Relaxed structures from a DFT study of Cu on Al's site at the As core of the 30° Shockley partial in AlAs (F-43m)

They can include metastable forms and reference structures, such as a clean host or a free molecule. Learned potentials proposed many of the starting structures, and made any amorphous part.

The defect in the dipole's cell (Al287As288Cu, charge -1, net moment 1 μB), relaxed in r2SCAN:
576
Lattice="21.4726 -19.6914 0.9582 20.3661 19.6914 -0.876 0 0 16.0645" pbc="T T T"
As 12.511 9.41 -0.386
Al 14.846 10.223 -0.261
Al 28.767 10.24 -0.308
As 17.204 6.126 -0.216
As 24.183 6.131 -0.178
Al 19.529 6.942 -0.18
Al 26.495 6.947 -0.231
As 19.51 9.402 -0.19
As 26.464 9.403 -0.232
Al 21.831 10.221 -0.182
As 14.877 12.689 -0.232
Al 17.21 13.506 -0.154
Al 24.152 13.502 -0.171
Al 24.251 3.674 -0.123
As 21.837 12.681 -0.143
As 17.278 15.967 -0.062
As 24.179 15.96 -0.091
Al 19.611 16.804 -0.037
As 12.933 -0.527 0.074
Al 26.907 -2.861 0.219
Al 13.03 -2.938 0.312
As 31.693 -3.597 0.367
Al 10.741 -6.296 0.475
Al 31.672 -6.083 0.469
As 10.78 -3.892 0.491
As 8.401 -7.013 0.603
Al 6.113 -2.89 0.724
Al 34.048 -2.82 0.826
As 6.147 -0.422 0.874
Al 3.912 0.445 0.968
As 41.281 -0.423 1.069
Al 38.981 0.409 1.132
As 34.213 -0.376 1.227
As 4.232 2.89 1.209
Al 6.597 3.687 1.269
As 6.652 6.149 1.37
Al 34.544 3.75 1.478
As 34.584 6.199 1.515
Al 9.005 6.923 1.535
As 11.428 2.792 1.63
As 32.236 3.021 1.635
Al 11.347 10.26 1.599
As 13.698 6.124 1.692
Al 29.952 7.009 1.66
As 29.936 9.454 1.681
As 9.578 -0.621 1.812
Al 13.744 3.656 1.755
Al 27.72 3.682 1.826
As 20.7 6.128 1.836
As 27.66 6.143 1.77
Al 16.028 6.942 1.778
Al 23.018 6.944 1.829
As 16.019 9.407 1.76
As 22.99 9.402 1.822
Al 18.346 10.223 1.816
Al 25.305 10.217 1.785
As 25.299 12.673 1.821
As 30.081 -0.428 1.916
As 18.442 2.856 1.874
As 25.417 2.858 1.889
Al 20.76 3.67 1.893
As 18.365 12.685 1.856
Al 20.689 13.507 1.875
Al 23.064 16.804 1.943
As 23.253 -0.422 2.031
Al 11.79 0.367 2.02
Al 18.584 0.402 2.038
Al 25.558 0.402 1.999
As 20.743 15.968 1.964
As 16.278 -0.421 2.074
As 18.759 -16.818 2.21
Al 21.074 -15.988 2.171
As 21.143 -13.527 2.248
Al 21.138 -6.149 2.249
As 21.079 -3.692 2.177
Al 16.433 -2.874 2.211
Al 23.395 -2.876 2.178
Al 16.526 -12.69 2.31
Al 23.468 -12.708 2.254
As 16.531 -10.236 2.337
As 23.491 -10.246 2.281
Al 18.844 -9.422 2.287
Al 25.82 -9.431 2.321
As 18.823 -6.965 2.269
As 25.812 -6.97 2.292
As 14.149 -3.731 2.335
As 28.098 -3.689 2.267
Al 30.422 -2.83 2.303
Al 32.213 0.669 2.302
Al 14.185 -6.178 2.365
Al 28.141 -6.147 2.361
Al 9.569 -3.015 2.42
As 30.496 -10.283 2.459
Al 11.893 -9.449 2.471
As 11.879 -7.004 2.506
As 32.84 -6.949 2.508
Al 7.241 -6.204 2.623
Al 35.185 -6.162 2.724
As 7.255 -3.757 2.684
As 35.242 -3.7 2.814
Al 7.499 0.412 2.764
Al 37.596 -2.888 2.911
As 2.84 -0.422 2.986
Al 0.551 0.418 3.039
As 37.819 -0.432 3.117
Al 35.518 0.373 3.217
As 7.813 2.828 3.266
As 35.663 2.856 3.446
Al 33.431 6.997 3.545
Al 10.194 3.576 3.576
As 10.18 6.067 3.576
As 12.512 9.411 3.631
Al 31.142 3.825 3.676
As 31.1 6.258 3.665
Al 12.509 6.931 3.678
Al 28.779 10.247 3.705
As 14.935 2.85 3.812
As 28.886 2.86 3.823
As 17.206 6.128 3.802
As 24.188 6.134 3.835
Al 19.531 6.944 3.838
Al 26.499 6.958 3.782
As 19.513 9.405 3.826
As 26.47 9.415 3.783
Al 14.846 10.229 3.756
Al 21.835 10.224 3.835
As 14.869 12.696 3.787
Al 24.165 13.51 3.845
As 21.941 2.857 3.91
Al 17.264 3.667 3.868
Al 24.249 3.676 3.889
As 21.847 12.686 3.872
Al 17.203 13.508 3.866
As 24.22 15.974 3.923
As 19.785 -0.421 4.04
As 26.688 -0.421 4.04
Al 22.084 0.401 4.025
Al 28.992 0.382 3.961
As 17.261 15.969 3.963
Al 19.592 16.802 3.983
Al 15.075 0.399 4.062
As 22.22 -16.811 4.174
Al 17.599 -15.995 4.233
Al 24.552 -15.982 4.182
As 17.609 -3.698 4.214
As 24.575 -3.696 4.208
Al 19.912 -2.875 4.177
Al 26.897 -2.868 4.242
As 12.745 -0.433 4.187
As 17.667 -13.53 4.304
As 24.627 -13.521 4.265
Al 19.983 -12.707 4.264
Al 26.962 -12.707 4.325
As 20.001 -10.246 4.292
As 26.996 -10.241 4.342
Al 22.321 -9.427 4.285
As 22.306 -6.968 4.265
Al 17.662 -6.153 4.28
Al 24.631 -6.154 4.286
Al 12.961 -2.883 4.314
As 13.068 -10.253 4.448
Al 15.376 -9.433 4.361
Al 29.334 -9.427 4.442
As 15.358 -6.983 4.356
As 29.346 -6.948 4.392
As 31.708 -3.589 4.378
Al 10.693 -6.147 4.502
Al 31.677 -6.079 4.482
As 10.649 -3.663 4.524
As 8.396 -6.993 4.618
Al 6.179 -2.897 4.735
Al 34.086 -2.851 4.828
As 6.43 -0.431 4.841
Al 32.283 0.668 4.891
Al 4.095 0.414 4.956
As 41.214 -0.425 5.101
Al 38.919 0.411 5.169
As 4.265 2.873 5.215
As 34.422 -0.443 5.261
Al 6.617 3.677 5.271
As 6.662 6.143 5.373
Al 34.567 3.755 5.479
As 34.592 6.204 5.535
Al 9.008 6.931 5.549
Al 11.347 10.265 5.615
As 11.392 2.786 5.689
As 32.278 2.999 5.656
As 13.691 6.117 5.717
Al 29.948 7.019 5.69
As 29.936 9.462 5.702
Al 13.736 3.647 5.793
Al 27.711 3.687 5.815
As 27.656 6.148 5.783
Al 16.026 6.94 5.797
Al 23.023 6.945 5.844
As 16.018 9.404 5.774
As 22.992 9.403 5.839
Al 18.347 10.222 5.832
Al 25.307 10.216 5.802
As 25.297 12.671 5.842
As 18.459 2.86 5.893
As 25.409 2.86 5.901
Al 20.775 3.674 5.91
As 20.707 6.132 5.852
As 18.368 12.684 5.868
Al 20.692 13.508 5.887
Al 23.07 16.809 5.946
As 16.325 -0.423 6.041
As 30.276 -0.362 5.959
Al 18.619 0.405 6.028
Al 25.526 0.402 6.028
As 20.749 15.969 5.97
As 23.23 -0.424 6.056
As 18.743 -16.817 6.228
Al 21.062 -15.986 6.189
As 21.078 -3.693 6.199
Al 16.439 -2.877 6.21
Al 23.392 -2.877 6.198
As 21.138 -13.525 6.265
Al 16.532 -12.688 6.329
Al 23.461 -12.699 6.271
As 23.492 -10.238 6.297
Al 18.846 -9.421 6.307
Al 25.821 -9.422 6.339
As 18.822 -6.965 6.292
As 25.82 -6.959 6.308
Al 21.138 -6.15 6.268
As 14.143 -3.713 6.301
As 28.123 -3.666 6.279
Al 30.452 -2.794 6.315
Al 11.666 0.388 6.273
As 16.533 -10.234 6.363
Al 14.187 -6.168 6.361
Al 28.152 -6.131 6.375
As 30.497 -10.279 6.472
Al 11.895 -9.452 6.457
As 11.885 -7.008 6.457
As 32.838 -6.945 6.524
Al 7.24 -6.213 6.651
As 7.237 -3.767 6.737
Al 9.545 -3.005 6.655
Al 35.181 -6.159 6.751
As 35.229 -3.697 6.857
Al 37.581 -2.88 6.94
As 2.872 -0.414 6.932
Al 0.575 0.419 7.009
Al 7.375 0.44 6.977
As 37.768 -0.421 7.178
As 9.55 -0.599 7.276
Al 35.468 0.434 7.306
As 7.781 2.864 7.302
As 35.663 2.893 7.475
Al 10.174 3.605 7.629
As 10.172 6.089 7.596
Al 33.425 7.009 7.56
As 12.513 9.419 7.647
Al 31.12 3.763 7.667
As 31.11 6.214 7.672
Al 12.506 6.941 7.7
Al 28.771 10.242 7.725
As 14.964 2.858 7.83
As 28.852 2.886 7.829
As 17.215 6.141 7.819
Al 26.497 6.949 7.802
As 19.515 9.409 7.843
As 26.466 9.406 7.801
Al 14.85 10.228 7.773
As 14.879 12.693 7.801
Al 29.027 0.436 7.911
As 21.944 2.856 7.932
Al 17.281 3.684 7.884
Al 24.254 3.676 7.909
As 24.185 6.133 7.854
Al 19.539 6.95 7.854
Al 21.835 10.224 7.851
As 21.839 12.684 7.89
Al 17.212 13.509 7.879
Al 24.154 13.502 7.863
As 24.179 15.961 7.942
As 26.726 -0.411 8.028
As 17.279 15.969 7.971
Al 19.613 16.805 7.997
As 19.765 -0.416 8.066
Al 15.24 0.413 8.06
Al 22.07 0.4 8.051
As 22.227 -16.811 8.18
Al 24.56 -15.984 8.184
As 17.593 -3.692 8.231
As 24.585 -3.689 8.222
Al 19.901 -2.871 8.194
As 12.994 -0.451 8.17
Al 17.606 -15.989 8.257
As 17.671 -13.527 8.323
As 24.629 -13.523 8.271
Al 19.985 -12.704 8.283
Al 26.966 -12.716 8.335
As 20.006 -10.244 8.309
Al 22.325 -9.425 8.304
As 22.313 -6.965 8.281
Al 17.652 -6.148 8.298
Al 24.636 -6.148 8.302
Al 13.024 -2.912 8.331
Al 26.908 -2.861 8.251
As 26.996 -10.247 8.355
Al 15.363 -9.419 8.377
As 15.338 -6.962 8.374
As 29.342 -6.948 8.408
As 31.693 -3.596 8.399
As 13.048 -10.227 8.468
Al 29.331 -9.425 8.456
Al 10.749 -6.297 8.512
Al 31.672 -6.082 8.5
As 10.785 -3.887 8.526
As 8.405 -7.009 8.636
Al 6.113 -2.894 8.759
Al 34.048 -2.82 8.858
As 6.162 -0.423 8.905
Al 3.921 0.445 9.001
As 41.282 -0.423 9.104
Al 38.982 0.409 9.166
As 4.235 2.89 9.238
As 34.212 -0.376 9.259
Al 6.598 3.689 9.305
As 6.652 6.152 9.398
Al 34.544 3.75 9.51
As 34.584 6.2 9.548
Al 8.999 6.945 9.571
Al 11.347 10.266 9.634
As 11.434 2.823 9.686
As 32.236 3.022 9.668
As 13.704 6.139 9.73
Al 29.954 7.014 9.693
As 29.939 9.461 9.716
As 9.623 -0.598 9.811
Al 13.757 3.675 9.805
As 27.662 6.147 9.803
Al 16.034 6.952 9.815
As 16.023 9.414 9.793
Al 18.35 10.228 9.85
Al 25.31 10.224 9.818
As 30.08 -0.428 9.949
As 18.457 2.863 9.915
As 25.419 2.86 9.922
Al 20.772 3.677 9.929
Al 27.722 3.685 9.859
As 20.707 6.135 9.871
Al 23.023 6.95 9.863
As 22.995 9.408 9.855
As 18.368 12.689 9.889
As 25.306 12.68 9.854
Al 20.692 13.51 9.909
Al 25.56 0.403 10.032
As 20.748 15.971 9.997
Al 23.07 16.807 9.979
As 16.324 -0.415 10.113
As 23.255 -0.42 10.064
Al 11.827 0.414 10.139
Al 18.616 0.409 10.073
As 18.759 -16.819 10.243
Al 21.074 -15.987 10.204
As 21.081 -3.691 10.21
Al 16.438 -2.868 10.24
Al 23.397 -2.874 10.211
As 21.144 -13.527 10.28
Al 16.527 -12.69 10.343
Al 23.468 -12.707 10.287
As 23.492 -10.246 10.313
Al 18.845 -9.421 10.32
As 18.824 -6.965 10.302
As 25.812 -6.969 10.325
Al 21.139 -6.148 10.281
As 28.098 -3.688 10.299
Al 30.422 -2.83 10.336
Al 32.213 0.669 10.334
As 16.532 -10.235 10.369
Al 25.82 -9.43 10.354
Al 14.181 -6.147 10.395
Al 28.141 -6.146 10.393
As 14.138 -3.688 10.365
As 30.494 -10.268 10.488
Al 11.895 -9.438 10.507
As 11.881 -6.99 10.547
As 32.841 -6.944 10.54
Al 9.581 -2.995 10.459
Al 7.248 -6.194 10.657
As 7.267 -3.745 10.717
Al 35.186 -6.159 10.758
As 35.242 -3.698 10.847
Al 7.521 0.424 10.79
Al 37.597 -2.887 10.944
As 2.851 -0.42 11.019
Al 0.558 0.419 11.072
As 37.819 -0.431 11.15
Al 35.518 0.373 11.249
As 7.819 2.839 11.291
As 35.664 2.856 11.478
Al 10.199 3.609 11.643
As 10.173 6.095 11.599
Al 33.431 7 11.577
Al 31.142 3.826 11.708
As 31.101 6.26 11.697
Al 12.506 6.937 11.717
As 12.513 9.417 11.665
Al 28.783 10.261 11.739
As 14.943 2.855 11.846
As 17.21 6.134 11.836
Al 26.502 6.964 11.815
As 26.475 9.422 11.816
Al 14.846 10.231 11.791
As 14.871 12.699 11.82
As 21.945 2.859 11.946
As 28.886 2.861 11.856
Al 17.264 3.673 11.904
Al 24.252 3.679 11.923
As 24.192 6.139 11.869
Al 19.534 6.948 11.872
As 19.516 9.409 11.859
Al 21.838 10.229 11.868
As 21.852 12.69 11.905
Al 17.204 13.509 11.899
Al 24.171 13.516 11.879
Al 28.991 0.383 11.994
As 17.262 15.97 11.995
As 24.231 15.98 11.957
Al 19.594 16.803 12.016
As 19.795 -0.419 12.081
As 26.688 -0.42 12.074
Al 15.081 0.398 12.079
Al 22.091 0.403 12.062
As 22.222 -16.81 12.205
Al 24.554 -15.983 12.214
As 17.609 -3.696 12.245
As 24.575 -3.696 12.242
Al 19.911 -2.873 12.209
Al 17.6 -15.995 12.265
As 17.668 -13.53 12.335
As 24.628 -13.522 12.297
Al 19.983 -12.707 12.296
As 20.002 -10.245 12.325
Al 22.322 -9.427 12.318
As 22.307 -6.967 12.298
Al 24.631 -6.153 12.32
Al 17.662 -6.15 12.311
Al 26.897 -2.868 12.275
As 12.769 -0.353 12.293
Al 26.964 -12.707 12.359
As 26.996 -10.24 12.374
Al 15.376 -9.425 12.388
As 15.356 -6.975 12.38
As 29.346 -6.945 12.425
As 31.708 -3.587 12.411
Al 12.967 -2.802 12.36
As 13.069 -10.25 12.481
Al 29.333 -9.423 12.477
Al 10.697 -6.109 12.54
Al 31.677 -6.077 12.515
As 10.66 -3.618 12.567
As 8.405 -6.977 12.653
Al 6.192 -2.886 12.774
Al 34.086 -2.85 12.861
As 6.456 -0.423 12.874
Al 32.282 0.668 12.923
Al 4.114 0.414 12.988
As 41.216 -0.424 13.131
Al 38.92 0.412 13.201
As 4.265 2.873 13.246
As 34.422 -0.442 13.293
Al 6.617 3.674 13.302
As 6.664 6.142 13.404
Al 34.567 3.755 13.511
As 34.593 6.204 13.566
Al 9.01 6.933 13.585
Al 11.346 10.266 13.649
As 11.338 2.701 13.662
As 32.279 3 13.687
As 13.678 6.088 13.744
Al 29.948 7.021 13.722
As 29.936 9.464 13.734
Al 13.658 3.597 13.804
Al 27.712 3.688 13.848
As 27.657 6.149 13.816
Al 16.01 6.926 13.828
As 16.013 9.395 13.806
Al 25.31 10.224 13.835
As 18.456 2.858 13.927
As 25.41 2.86 13.935
Al 20.77 3.674 13.944
As 20.707 6.132 13.885
Al 23.023 6.948 13.877
As 22.995 9.406 13.871
Al 18.342 10.217 13.864
As 18.367 12.68 13.9
As 25.306 12.681 13.875
Al 20.691 13.507 13.919
As 30.275 -0.362 13.991
As 20.751 15.969 14.001
Al 23.072 16.81 13.978
As 16.322 -0.424 14.07
As 23.23 -0.424 14.094
Al 18.611 0.403 14.064
Al 25.526 0.402 14.063
Al 21.064 -15.986 14.221
As 21.076 -3.693 14.232
Al 16.432 -2.875 14.24
Al 23.39 -2.877 14.231
As 18.744 -16.817 14.26
As 21.139 -13.525 14.297
Al 23.463 -12.7 14.303
As 23.493 -10.239 14.329
Al 18.846 -9.419 14.339
As 18.821 -6.964 14.324
As 25.821 -6.96 14.341
Al 21.137 -6.149 14.301
As 14.14 -3.715 14.326
As 28.123 -3.666 14.312
Al 30.452 -2.794 14.348
Cu 11.636 0.372 14.319
Al 16.533 -12.686 14.359
As 16.533 -10.232 14.39
Al 25.823 -9.423 14.372
Al 14.187 -6.162 14.386
Al 28.152 -6.132 14.409
As 30.496 -10.277 14.507
Al 11.893 -9.446 14.487
As 11.883 -7.001 14.486
As 32.838 -6.944 14.557
Al 7.249 -6.19 14.684
Al 9.569 -2.916 14.705
Al 35.181 -6.159 14.784
As 7.264 -3.741 14.774
As 35.229 -3.696 14.889
Al 37.581 -2.879 14.972
As 2.874 -0.414 14.959
Al 0.577 0.419 15.038
Al 7.405 0.433 15.029
As 37.769 -0.42 15.209
Al 35.468 0.434 15.337
As 7.768 2.864 15.335
As 9.609 -0.514 15.362
As 35.663 2.893 15.507
Al 10.177 3.564 15.599
As 10.17 6.065 15.624
Al 33.425 7.007 15.59
Al 31.12 3.762 15.699
As 31.11 6.213 15.702
Al 12.498 6.928 15.722
As 14.93 2.832 15.841
Al 29.027 0.435 15.944
As 28.852 2.885 15.861
Al 17.249 3.665 15.907
As 21.94 2.854 15.964
As 19.755 -0.418 16.104
As 26.726 -0.411 16.061
Al 15.162 0.378 16.065
Al 22.061 0.398 16.087
As 22.228 -16.811 16.212
Al 24.561 -15.985 16.217
Al 19.896 -2.872 16.226
Al 17.607 -15.988 16.289
As 24.63 -13.524 16.304
Al 19.985 -12.704 16.315
As 20.005 -10.244 16.341
Al 22.325 -9.425 16.336
As 22.312 -6.966 16.313
Al 17.649 -6.147 16.33
Al 24.635 -6.149 16.334
As 17.589 -3.692 16.264
As 24.584 -3.69 16.255
As 17.671 -13.525 16.354
Al 26.969 -12.72 16.366
As 26.997 -10.25 16.388
Al 15.364 -9.422 16.406
As 15.338 -6.968 16.399
As 29.342 -6.951 16.442
As 13.048 -10.23 16.496
Al 29.332 -9.429 16.492
